compound  case  method  remark  result
shorted PbTiO3 FeCAP (P4mm phase, (001) orientation) with SrO-terminated SrRuO3(001) on both sides  17 cation planes thick, ending in TiO2, cubic perovskite SrRuO3 strained to fit the film, abrupt single-domain model, with Al in place of all the outermost cations at its top interface, polarized toward the top interface, reached by spontaneous reversal from the opposite polarity  TASK on r2SCAN+rVV10 geometries  not checked against measurements; sensitive to spin; carriers spilled into the film in r2SCAN+rVV10, so barriers and fields reflect a pinned band edge, not the interface  electric field in the film perpendicular to the interfaces (positive in the polarisation direction) -3.4 MV/cm
zero-bias MIM junction of FE Hf0.5Zr0.5O2(001) (Pca2_1) with W(110) on both sides  8 cation planes thick, ordered alloy, bcc W strained to fit the film, abrupt single-domain model, polarization counted from cubic fluorite, with W in place of all the outermost cations and 1 O added for each outermost cation at its top interface, polarized toward the top interface  RPBE on r2SCAN+rVV10 geometries  not checked against measurements  electric field in the film perpendicular to the interfaces (positive in the polarisation direction) -1.0 MV/cm
metal-ferroelectric-metal stack of (111)-oriented Pca2_1 Hf0.5Zr0.5O2 and Ir(111) electrodes at zero bias  film thickness 6 cation planes, chemically ordered alloy, face-centered cubic iridium strained in-plane to match the film, atomically sharp interfaces, single-domain state, P measured from cubic fluorite  RPBE on r2SCAN+rVV10 geometries  not checked against measurements  electric field in the film perpendicular to the interfaces (positive in the polarisation direction) 0.9 MV/cm
w-Al0.75Sc0.25N(0001) capacitor (Mo(110) electrodes, shorted, V = 0)  8 cation monolayers, alloy ordered with zigzag chains of the minor cation, misfit taken up by straining the bcc Mo, atomically abrupt interfaces, no domain walls  r2SCAN+rVV10  not checked against measurements; the electrode is strained by up to 6.3%  electric field in the film perpendicular to the interfaces (positive in the polarisation direction) 4.6 MV/cm
w-AlN(0001) capacitor (Pt(110) electrodes, shorted, V = 0)  8 cation layers, fcc platinum pseudomorphic to the film, single ferroelectric domain, abrupt junctions  r2SCAN+rVV10  not checked against measurements; an electrode reconstructed  electric field in the film perpendicular to the interfaces (positive in the polarisation direction) -0.9 MV/cm
shorted KNbO3 FeCAP (P4mm phase, (001) orientation) with MoO2-terminated SrMoO3(001) on both sides  17 cation-containing layers, KO facing the electrodes, cubic SrMoO3 perovskite strained into registry with the film, atomically abrupt, monodomain  RPBE on r2SCAN+rVV10 geometries  not checked against measurements; sensitive to the k-mesh; carriers spilled into the film in r2SCAN+rVV10, so barriers and fields reflect a pinned band edge, not the interface  electric field in the film perpendicular to the interfaces (positive in the polarisation direction) -1.3 MV/cm
tetragonal BaTiO3(001) thin film (space group P4mm) with gold (001) top and bottom electrodes shorted together  thickness 16 cation planes, terminated by TiO2 at the lower and BaO at the upper interface, face-centered cubic gold strained to match the film, abrupt junctions, single domain, P spontaneously reversed to point to the top electrode  RPBE on r2SCAN+rVV10 geometries  not checked against measurements; sensitive to the k-mesh; a band edge is near the Fermi level in r2SCAN+rVV10, so carriers may spill into the film  electric field in the film perpendicular to the interfaces (positive in the polarisation direction) 0.4 MV/cm
Mo(110)/m-Hf0.5Zr0.5O2(001) (P21/c)/Mo(110) capacitor under short-circuit boundary conditions  8 cation planes thick, ordered alloy, clamped to the polar phase's lattice, twofold axis a along the polar phase's long axis, bcc Mo strained to fit the film, abrupt single-domain model  TASK on r2SCAN+rVV10 geometries  not checked against measurements  out-of-plane electric field strength in the film 0.2 MV/cm
w-Al0.67Sc0.33N(0001) capacitor (Pt(111) electrodes, shorted, V = 0)  8-cation-layer monodomain film, zigzag-chain ordering of the minority cation, abrupt interfaces, face-centered cubic platinum strained to match  self-consistent HSE06 on r2SCAN+rVV10 geometries  not checked against measurements; a hybrid is unreliable in the metal  electric field in the film perpendicular to the interfaces (positive in the polarisation direction) 1.5 MV/cm
MoN/o-Hf0.5Zr0.5O2/MoN stack in short circuit ((001)-oriented Pca2_1 film, N-terminated (0001) electrodes)  tFE = 8 cation layers, ordered alloy, MoN (NiAs type) strained to match the FE, single domain, abrupt electrode/FE interfaces, P = 0 for cubic fluorite  r2SCAN+rVV10  not checked against measurements; the electrode is strained by up to 8.1%; an electrode reconstructed  electric field in the film perpendicular to the interfaces (positive in the polarisation direction) 2.0 MV/cm
short-circuited VN(001)/BaTiO3(001)/VN(001) heterostructure with BaTiO3 in the tetragonal P4mm phase  17 cation planes thick, ending in BaO, rock-salt VN strained to fit the film, abrupt single-domain model  PBEsol on r2SCAN+rVV10 geometries  not checked against measurements; carriers spilled into the film in r2SCAN+rVV10, so barriers and fields reflect a pinned band edge, not the interface  electric field in the film perpendicular to the interfaces (positive in the polarisation direction) 1.5 MV/cm
a shorted capacitor of polar (Pca21) ZrO2 (001) between O-ended RuO2(100) electrodes  8 cation planes thick, rutile RuO2 strained to fit the film, abrupt single-domain model, polarization counted from cubic fluorite, polarity named as it started  LDA on r2SCAN+rVV10 geometries  not checked against measurements; the film's middle turned into the tetragonal phase; an electrode reconstructed; sensitive to spin  electric field in the film perpendicular to the interfaces (positive in the polarisation direction) 0.4 MV/cm
tetragonal PbTiO3(001) thin film (space group P4mm) with platinum (001) top and bottom electrodes shorted together  film: 17 cation layers, termination: TiO2, biaxial strain: -1%, electrodes: Pt (fcc) strained to the film, model: abrupt single-domain  r2SCAN+rVV10  not checked against measurements  electric field in the film perpendicular to the interfaces (positive in the polarisation direction) -0.1 MV/cm
shorted PbZr0.5Ti0.5O3 FeCAP (P4mm phase, (001) orientation) with NbO2-terminated SrNbO3(001) on both sides  17 cation planes thick, ending in PbO, ordered alloy, cubic perovskite SrNbO3 strained to fit the film, abrupt single-domain model  RPBE on r2SCAN+rVV10 geometries  not checked against measurements; sensitive to spin; carriers spilled into the film in r2SCAN+rVV10, so barriers and fields reflect a pinned band edge, not the interface  electric field in the film perpendicular to the interfaces (positive in the polarisation direction) -1.5 MV/cm
a shorted capacitor of tetragonal (P4mm) BaTiO3 (001) between SrO-ended SrRuO3(001) electrodes  17 cation planes thick, ending in TiO2, at -2.2% biaxial strain, cubic perovskite SrRuO3 strained to fit the film, abrupt single-domain model  LDA on r2SCAN+rVV10 geometries  not checked against measurements; sensitive to spin; a band edge is near the Fermi level in r2SCAN+rVV10, so carriers may spill into the film  electric field in the film perpendicular to the interfaces (positive in the polarisation direction) -3.4 MV/cm
w-ZnO(0001) capacitor (Pd(111) electrodes, shorted, V = 0)  8 cation layers, fcc palladium pseudomorphic to the film, single ferroelectric domain, abrupt junctions  self-consistent HSE06 on r2SCAN+rVV10 geometries  not checked against measurements; sensitive to spin; a band edge is near the Fermi level in r2SCAN+rVV10, so carriers may spill into the film; a hybrid is unreliable in the metal  electric field in the film perpendicular to the interfaces (positive in the polarisation direction) 1.3 MV/cm
zero-bias MIM junction of FE ZrO2(001) (Pca2_1) with W(110) on both sides  6-cation-layer film, bcc-W strained to the film lattice, abrupt monodomain model, polarization referenced to the cubic fluorite phase  RPBE on r2SCAN+rVV10 geometries  not checked against measurements; the film is so thin that its interfaces distort its middle  electric field in the film perpendicular to the interfaces (positive in the polarisation direction) 1.2 MV/cm
Pca21 ZrO2(001) capacitor with VO2-terminated SrVO3(001) electrodes under short-circuit boundary conditions  8 cation planes thick, cubic perovskite SrVO3 strained to fit the film, abrupt single-domain model, polarization counted from cubic fluorite  PBEsol on r2SCAN+rVV10 geometries  not checked against measurements; the electrode is strained by up to 6.3%; an electrode reconstructed; sensitive to spin  electric field in the film perpendicular to the interfaces (positive in the polarisation direction) 6.1 MV/cm
polar o-phase (Pca21) Hf0.5Zr0.5O2 (001) layer between two grounded Si-terminated CoSi2 (001) contacts  ordered-alloy film of 8 cation layers, fluorite-structure CoSi2 strained to the film lattice, monodomain with sharp interfaces, polarization relative to the cubic fluorite phase  PBEsol on r2SCAN+rVV10 geometries  not checked against measurements; the electrode is strained by up to 5.1%  electric field in the film perpendicular to the interfaces (positive in the polarisation direction) -0.4 MV/cm
TiN/o-HfO2/TiN stack in short circuit ((001)-oriented Pca2_1 film, Ti-terminated (111) electrodes)  tFE = 6 cation layers, B1-TiN strained to the FE lattice, abrupt monodomain model, P vs. cubic fluorite  LDA on r2SCAN+rVV10 geometries  not checked against measurements; the film is so thin that its interfaces distort its middle  electric field in the film perpendicular to the interfaces (positive in the polarisation direction) 0.8 MV/cm
zero-bias junction of w-GaN(0001) with C-terminated TaC(111) on both sides  thickness 8 cation planes, NaCl-type TaC strained to the film, monodomain  r2SCAN+rVV10  not checked against measurements; an interface reacted  electric field in the film perpendicular to the interfaces (positive in the polarisation direction) 5.0 MV/cm
zero-bias junction of w-Al0.67Sc0.33N(0001) with C-terminated TaC(111) on both sides  single-domain film of 8 cation layers, zigzag-chain ordering of the minority cation, abrupt interfaces, rocksalt TaC coherently strained to the film  PBEsol on r2SCAN+rVV10 geometries  not checked against measurements  electric field in the film perpendicular to the interfaces (positive in the polarisation direction) 2.1 MV/cm
a shorted capacitor of tetragonal (P4mm) KNbO3 (001) between SrO-ended SrRuO3(001) electrodes  17 cation planes thick, ending in NbO2, cubic perovskite SrRuO3 strained to fit the film, abrupt single-domain model  r2SCAN+rVV10  not checked against measurements; carriers spilled into the film in r2SCAN+rVV10, so barriers and fields reflect a pinned band edge, not the interface  electric field in the film perpendicular to the interfaces (positive in the polarisation direction) -2.0 MV/cm
zero-bias MIM junction of FE ZrO2(001) (Pca2_1) with Ir(111) on both sides  8 cation layers thick, fcc Ir strained to match the film, abrupt interfaces, single domain, polarization referenced to cubic fluorite  LDA on r2SCAN+rVV10 geometries  not checked against measurements; the electrode is strained by up to 6.2%  electric field in the film perpendicular to the interfaces (positive in the polarisation direction) -1.5 MV/cm
zero-bias junction of w-Ga0.67Sc0.33N(0001) with Nb-terminated NbN(111) on both sides  single-domain film of 8 cation layers, zigzag-chain ordering of the minority cation, abrupt interfaces, rocksalt NbN coherently strained to the film  RPBE on r2SCAN+rVV10 geometries  not checked against measurements; the electrode is strained by up to 6.2%  electric field in the film perpendicular to the interfaces (positive in the polarisation direction) -0.9 MV/cm
w-Al0.67Sc0.33N(0001) capacitor (Mo(110) electrodes, shorted, V = 0)  6 cation monolayers, alloy ordered with zigzag chains of the minor cation, misfit taken up by straining the bcc Mo, atomically abrupt interfaces, no domain walls  RPBE on r2SCAN+rVV10 geometries  not checked against measurements; the film is so thin that its interfaces distort its middle  electric field in the film perpendicular to the interfaces (positive in the polarisation direction) 3.9 MV/cm
zero-bias junction of w-AlN(0001) with N-terminated TiN(111) on both sides  monodomain ferroelectric 8 cation layers thick, rocksalt-structured TiN strained to be commensurate with it, sharp interfaces  PBEsol in Quantum ESPRESSO on r2SCAN+rVV10 geometries  not checked against measurements; an electrode reconstructed; sensitive to the k-mesh  electric field in the film perpendicular to the interfaces (positive in the polarisation direction) 2.1 MV/cm
polar o-phase (Pca21) HfO2 (001) layer between two grounded Co-terminated CoSi2 (001) contacts  8 cation layers thick, fluorite-type CoSi2 strained to match the film, abrupt interfaces, single domain, polarization relative to cubic fluorite  LDA on r2SCAN+rVV10 geometries  not checked against measurements; the electrode is strained by up to 5.6%  electric field in the film perpendicular to the interfaces (positive in the polarisation direction) 6.4 MV/cm
a shorted capacitor of wurtzite ZnO (0001) between Au(111) electrodes  8 cation planes thick, fcc Au strained to fit the film, abrupt single-domain model  PBEsol on r2SCAN+rVV10 geometries  not checked against measurements; an electrode reconstructed; carriers spilled into the film in r2SCAN+rVV10, so barriers and fields reflect a pinned band edge, not the interface  electric field in the film perpendicular to the interfaces (positive in the polarisation direction) -2.5 MV/cm
a shorted capacitor of wurtzite Al0.67Sc0.33N (0001) between Rh-ended RhAl(001) electrodes  8 cation planes thick, ordered alloy with zigzag chains of the rarer cation, CsCl-type RhAl strained to fit the film, abrupt single-domain model  LDA on r2SCAN+rVV10 geometries  not checked against measurements; the electrode is strained by up to 5.3%  electric field in the film perpendicular to the interfaces (positive in the polarisation direction) -4.9 MV/cm
shorted Hf0.5Zr0.5O2 FeCAP (Pca21 phase, (001) orientation) with IrAl(110) on both sides  tFE = 8 cation layers, ordered alloy, IrAl (CsCl type) strained to match the FE, single domain, abrupt electrode/FE interfaces, P = 0 for cubic fluorite  r2SCAN+rVV10  not checked against measurements  electric field in the film perpendicular to the interfaces (positive in the polarisation direction) 0.0 MV/cm
a shorted capacitor of wurtzite Al0.67Sc0.33N (0001) between Nb-ended NbN(111) electrodes  8 cation planes thick, ordered alloy with zigzag chains of the rarer cation, rock-salt NbN strained to fit the film, abrupt single-domain model  self-consistent HSE06 on r2SCAN+rVV10 geometries  not checked against measurements; the electrode is strained by up to 5.0%; a hybrid is unreliable in the metal  electric field in the film perpendicular to the interfaces (positive in the polarisation direction) -4.7 MV/cm